DFT results

## melt-quenched amorphous InGaZnO$_4$ (quench rate 270 K/ps), O atom (bonded to 2 In, 1 Ga and 1 Zn; 3.50 Å from the defect) at an O vacancy (charge +2; the missing O was bonded to 3 In and 1 Zn; nearest metals In at 1.8 Å, Zn at 2.2 Å, In at 2.4 Å, In at 2.6 Å and Zn at 3.3 Å)
r²SCAN results
remark: such values missed their lab check; a learned potential made the glass; includes a lasting rearrangement of the glass
¹⁷O QCC (C_Q): 3.89 MHz
η$_Q$: 0.03